Within r2SCAN+rVV10, Y4PSe2 (R-3m) is found to have a normalized volume derivative of the magnetic moment, (V/M)(dM/dV) of -0.44 and a bulk modulus of 73.6 GPa.

Within r2SCAN meta-GGA, YScNiRh (F-43m) is found to have a Rh 4d electron count per atom (filled states) of 8.4 and an EF-referenced center of mass of the occupied Rh 4d partial DOS of -2.73 eV.